compound & space group & case & functional & remark & result \\
\hline
ThNiIn & P-62m & - & MACE-MPA-0 (machine-learned potential) & - & volume 21.7 Å³/atom \\
orthorhombic In$_{2}$AlAs$_{2}$Sb (010) & Imm2 & 6.5 Å thick film & PBE+D3 & doubtful: it includes the strain energy of another functional's geometry & surface energy 0.72 J/m2 \\
HfZrO4 & C2/m & (100) surface, 5.9 Å film & GGA-PBE & doubtful: the cells may differ in a second way, such as a distortion that only some of them made, so their differences needn't come from the stated change & electron affinity 2.60 eV \\
VCrAs2 & Pmc21 & (010) surface, 18.5 Å film & WC & - & density of states within about 0.2 eV of the Fermi level 0.710 states/eV per atom \\
rhombohedral ordered Mg$_{0.5}$Hg$_{0.5}$Se (11-20) & R3m & 4.3 Å thick film & r2SCAN meta-GGA & - & ionization potential 6.13 eV \\
Na5Li3F8 & I4/mmm & - & PBE+D3(BJ) & doubtful: it includes the strain energy of another functional's geometry & energy of mixing from LiF and NaF in the Fm-3m structure 60.42 meV/atom \\
hexagonal niobium(IV) sulfide & P6$_{3}$/mmc & ultrathin sheet, number of layers: 5 & DFT-LDA & - & work function 6.37 eV \\
monoclinic scandium copper aluminum oxide (ScCu$_{2}$AlO$_{4}$) & P2/m & neutral Sc vacancy defect ($\mathrm{Vac_{Sc}}$), 32-atom supercell, referenced to the pure elements & GGA-PBE & - & formation energy 9.61 eV \\
TaSeS & - & ultrathin sheet & r2SCAN meta-GGA & doubtful: it includes the strain energy of another functional's geometry & energy of mixing from TaS2 and TaSe2 as such sheets -4.575 meV/atom \\
orthorhombic TaNbAsP (100) & Imm2 & 5.0 Å thick film & GGA-PBE & - & density of states within about 0.2 eV of the Fermi level 0.718 states/eV per atom \\
monoclinic tin titanium oxide (SnTi$_{2}$O$_{6}$) & C2 & substitutional Sb on the Ti site ($\mathrm{Sb_{Ti}}$), on 1 of 8 sublattice sites & r2SCAN meta-GGA & doubtful: it includes the strain energy of another functional's geometry & substitution energy 6.92 eV \\
Ta5NbN6 & P-62m & (10-10) surface, 13.5 Å film & r2SCAN meta-GGA & - & density of states within about 0.2 eV of the Fermi level 0.218 states/eV per atom \\
trigonal TiSiC$_{2}$ & P3m1 & - & GGA-PBEsol & - & lattice constant a 6.350 Å; lattice constant c 15.89 Å \\
monoclinic AlInB$_{6}$N$_{4}$P$_{4}$ & Pm & - & r²SCAN+D3(BJ) & - & density 3.022 g/cm³; mean distance to the nearest neighbour 1.710 Å; lattice constant a 5.416 Å; lattice constant b 3.026 Å; lattice constant c 13.06 Å; β of the conventional cell 97.27 ° \\
trigonal ordered In$_{0.75}$Al$_{0.25}$P (11-20) & P3m1 & 10.2 Å thick film & PBEsol+D3 & - & ionization potential 5.26 eV \\
orthorhombic LS2 & Ccc2 & - & HSE06@PBE & - & calculated widest gap near the Fermi level 7.228 eV; calculated gap between filled and empty levels 7.228 eV \\
rhombohedral zinc silicon nitride & R3m & substitutional C on the N site ($\mathrm{C_{N}}$) (next to 1 Si), with 25% carbon and -1.2% equibiaxial strain parallel to (0001) in the ordered crystal's frame & GGA-PBEsol & - & lattice constant a 3.022 Å; lattice constant c 15.93 Å; mean distance from the doped site to its nearest neighbour 1.783 Å; change in volume per atom 2.335 % \\
monoclinic SnPtS$_{2}$Se$_{2}$ & C2/m & - & PET-MAD-S 1.6+D3(BJ) (machine-learned potential) & without LO-TO splitting & highest zone-center phonon 322 cm-1 \\
monoclinic indium aluminum phosphide (In$_{2}$AlP$_{3}$) & Cc & (010)-oriented surface, 3.5 Å thick film & r²SCAN+D3(BJ) & doubtful: it includes the strain energy of another functional's geometry & surface energy 0.68 J/m2 \\
AlGa$_{5}$Se$_{3}$S$_{3}$ & - & ultrathin sheet & GGA-PBEsol & - & calculated band gap 1.85 eV \\
monoclinic SnSi$_{4}$C$_{3}$Ge$_{2}$ & Cm & neutral C vacancy defect ($\mathrm{Vac_{C}}$) (next to 4 Si), 30-atom supercell & GFN1-xTB (tight binding) & - & density of states within about 0.4 eV of the Fermi level 0.208 states/eV per atom \\
orthorhombic intermetallic NiAl$_{5}$ & Cmmm & - & GGA-PBE & - & lattice constant a 3.892 Å; lattice constant b 11.81 Å; lattice constant c 3.913 Å; density 3.575 g/cm³; mean distance to the nearest neighbour 2.703 Å; shortest distance between two atoms 2.695 Å \\
tetragonal BiOI & P4/nmm & Sn substituting for Bi, 1 in 8 & DFT-LDA & doubtful & net spin moment of the cell 0.075 μB; largest spin moment on one atom 0.015 μB \\
orthorhombic ordered Si$_{1.5}$Ge$_{0.5}$C (110) & C222$_{1}$ & 13.6 Å thick film & GGA-PBE & - & ionization potential 4.80 eV \\